Simulation summary

hexagonal Cd₂WVN₄ [No. 187], at the lattice parameters of Cd₂WMoN₄ by revTPSS => density of states within about 0.2 eV of the Fermi level 0.293 states/eV per atom, spin polarisation near the Fermi level -61.22 %, largest spin moment on one atom 0.698 μB